DFT results

formula, space group, case, method, result
YIrO3, R-3, -, HSE06, E_form -2.0 eV/atom
beta-BW, -, (150) face, PBEsol, surface energy σ 3.1 J m-2
FeI12Tb7, R-3, -, r²SCAN+rVV10, atomic volume 36 Å³/atom
GeS2, P21/m, -, HSE06, calculated min. direct gap 0.73 eV
KNa2As, Fm-3m, -, "the study of doping limits (r²SCAN, against HSE06's band edges)", n-type dopability limit below the conduction-band minimum (CBM) 0.59 eV
Ga4S3Se5Zn2, P21, -, r²SCAN+rVV10, E_form -0.8 eV/atom
AgAu2Al3O6, C2/m, -, "the study of doping limits (r²SCAN, against HSE06's band edges)", p-type pinning energy relative to the VBM -2.26 eV; n-type dopability limit below the conduction-band minimum (CBM) 1.06 eV
Cu16Gd7O32Ta, P1, -, r²SCAN+U, calculated band-gap energy 0.6 eV
OsRe3Zr2, R-3, -, r²SCAN, atomic volume 17 Å³/atom
AsCa3LaSe3, I-43m, -, r²SCAN+rVV10, B0 57 GPa
Al2GeO5, C2/c, -, HSEsol, atomic volume 9 Å³/atom
KBaPt3AuTl2In2, Pm, (11-2) surface, PBEsol, surface energy σ 0.7 J m-2